Computed values

- Sr2Lu2O5 [Pnma]: r2SCAN meta-GGA volume 16.3 Å³ per atom